Simulation summary

HSE06 gives H incorporated on the O sublattice in Cu₂O (dicopper oxide) in Pn3̄m (remark: this method missed its lab check) a highest stable defect charge state of 1 e and a q_min (lowest stable charge state) of -1 e.
r2SCAN with HSE06 band edges gives B incorporated on the Zn sublattice in zincblende zinc(II) selenide (remark: this method missed its lab check) a highest stable defect charge state of 1 e and a q_min (lowest stable charge state) of 0.00 e.
HSE06 predicts that Si incorporated on the Al sublattice in AlSb (aluminium antimonide) in F4̄3m (remark: this method missed its lab check) has a highest stable defect charge state of 1 e and a q_min (lowest stable charge state) of -1 e.
HSE06 predicts that O incorporated on the Sb sublattice in gallium(III) antimonide-I (remark: this method missed its lab check) has a highest stable defect charge state of 1 e and a q_min (lowest stable charge state) of -1 e.
r2SCAN with HSE06 band edges gives an interstitial Cr atom in zincblende cadmium(II) sulfide in F4̄3m (remark: a lower state may be missing; a charge may not be stable; a further charge may be stable) a highest stable defect charge state of 3 e.
DD-RSH-CAM gives As incorporated on the La sublattice in A-type lanthanum(III) oxide (remark: a further charge may be stable) a highest stable defect charge state of 2 e and a q_min (lowest stable charge state) of 0.00 e.
r2SCAN+rVV10 with HSE06 band edges predicts that Ge incorporated on the Mo sublattice in 2H-molybdenum(IV) sulfide has a highest stable defect charge state of 0.00 e and a q_min (lowest stable charge state) of -2 e.
HSE06 predicts that Gd incorporated on the Sn sublattice in rutile stannic oxide (remark: a lower state may be missing; the carriers may be the host's own; a charge may not be stable; a further charge may be stable; not checked against measurements) has a highest stable defect charge state of 1 e.
HSE06 predicts that Si incorporated on the S sublattice in 2H-tungsten disulphide in P6₃/mmc has a highest stable defect charge state of 0.00 e and a q_min (lowest stable charge state) of -2 e.
HSE06 predicts that an interstitial H atom in B-niobia (remark: a lower state may be missing; a further charge may be stable; not checked against measurements) has a highest stable defect charge state of 1 e and a q_min (lowest stable charge state) of 0.00 e.
r2SCAN+rVV10 with HSE06 band edges gives La on Ge's site in Ge4Se3S in P-1 (an ordered alloy, on the 2i site with 1 S + 2 Se neighbours at a mean 2.53 Å) (remark: a further charge may be stable; this method missed its lab check) a highest stable defect charge state of 1 e and a q_min (lowest stable charge state) of 0.00 e.
HSE06 gives an interstitial Cu atom in MgO (magnesia) in Fm3̄m (remark: a lower state may be missing; a further charge may be stable; this method missed its lab check) a highest stable defect charge state of 2 e and a q_min (lowest stable charge state) of 0.00 e.